Simulation summary

Task: estimate the LDA result for BaZn2As2 (No. 164) (+1% equibiaxial strain in (0001)).
Answer: strain energy 1.823 meV per atom and mean in-plane normal stress in the tension-positive convention 1.236 GPa

Task: estimate the OFR2 result for Au2ZnGa3 (No. 132) (remark: doubtful: it includes the strain energy of another functional's geometry).
Answer: E − E(Pn-3m ordering) 5.435 meV per atom